Computed values

* Si(100)-(2×1), with one H on each dimer atom, band of the symmetric Hf-Cl stretch of Cl bonded to Hf (one mode per cell) at the reacting site after the step Si-H* + HfCl4 → Si-HfCl3* + HCl, 1.2 nm² cell: r2SCAN+rVV10 (remark: the product may have lower forms) harmonic frequency 380 1/cm